Simulation summary

Compound & Case & Method & Remark & Result \\
\hline
CHNH* dissociation to HCN* + H* at the (111) surface of rhodium & - & RPBE//rev-vdW-DF2 & - & activation barrier from the adsorbed reactant 1.18 eV \\
CH2C(CH)OH(ads) → CH2COH(ads) + CH(ads) on Ir(111) & - & rev-vdW-DF2 & this method missed its lab check & activation barrier from the adsorbed reactant 0.53 eV \\
elementary step cyclo[CH(SiH2)CHCHCHCH]* → cyclo[CH(SiH)CHCHCHCH]* + H* over Si-terminated RhSi(011) (MnP structure, lattice parameters b < a < c) & - & r2SCAN+rVV10//rev-vdW-DF2 & the same calculation in rev-vdW-DF2 missed its lab check & activation barrier from the adsorbed reactant 0.59 eV \\
dissociation of adsorbed SiCl4 into SiCl3* and Cl* on Si-terminated C54 TiSi2(111) & - & r2SCAN+rVV10//rev-vdW-DF2 & the same calculation in rev-vdW-DF2 missed its lab check & activation barrier from the adsorbed reactant 0.75 eV; energy of the transition state relative to the gas-phase reactant 0.36 eV \\
surface reaction CH3CHNCH3_ads → CH3CNCH3_ads + H_ads on RhAl(110), Al/Rh termination & - & r2SCAN+rVV10//rev-vdW-DF2 & the same calculation in rev-vdW-DF2 missed its lab check & activation barrier from the adsorbed reactant 0.08 eV; energy of the transition state relative to the gas-phase reactant -1.21 eV \\
loss of one H atom from adsorbed BH3 to the Mo(110) surface, leaving BH2* and H*, at a chlorine precoverage of 8.9 atoms per nm² & slab area 1.12 × 10⁻¹⁴ cm² per cell & optB88-vdW//rev-vdW-DF2 & the same calculation in rev-vdW-DF2 missed its lab check on clean surfaces' barriers; the layer rearranges into a higher form than its reference, and a lower one may exist & activation barrier from the adsorbed reactant 0.35 eV; reverse activation barrier from the separately adsorbed products 0.54 eV \\
decomposition of adsorbed CH3CCH to adsorbed CH3CC and adsorbed H on the silicon-terminated (10-11) face of hexagonal MoSi2 & - & RPBE//rev-vdW-DF2 & a much lower path may exist & activation barrier from the adsorbed reactant 1.62 eV; energy of the transition state relative to the gas-phase reactant -0.09 eV \\
the reaction SiIN(CH3)2* → N(CH3)2* + SiI* on Si-terminated tetragonal WSi2(112) & - & r2SCAN+rVV10//rev-vdW-DF2 & the same calculation in rev-vdW-DF2 missed its lab check & activation barrier from the adsorbed reactant 0.10 eV \\
the reaction SiCl3OCH3* → SiCl2OCH3* + Cl* on Si-terminated NbSi2(10-12) & - & rev-vdW-DF2 & this method missed its lab check; DFT didn't follow the whole path & activation barrier from the adsorbed reactant 0.48 eV; energy of the transition state relative to the gas-phase reactant -0.03 eV \\
the reaction cyclo[C(CH2CH3)(SiI)CHCHCHCH]* → cyclo[C(CH2CH3)(Si)CHCHCHCH]* + I* on Ni/Si-terminated NiSi(111) & - & optB88-vdW//rev-vdW-DF2 & the same calculation in rev-vdW-DF2 missed its lab check; the saddle has no imaginary mode on a rigid slab; the surface itself rearranges; the barrier may be too low, as DFT didn't follow the whole path & activation barrier from the adsorbed reactant 0.24 eV \\
reaction hfac* → CHC(CF3)O* + CF3CO* on Ru(0001) & hfac: hexafluoroacetylacetonate & RPBE//rev-vdW-DF2 & - & activation barrier from the adsorbed reactant 0.51 eV \\
reaction TiH(a) → Ti(a) + H(a) on TiN(100) with a mixed N/Ti termination & - & optB88-vdW//rev-vdW-DF2 & the same calculation in rev-vdW-DF2 missed its lab check & activation barrier from the adsorbed reactant 1.06 eV \\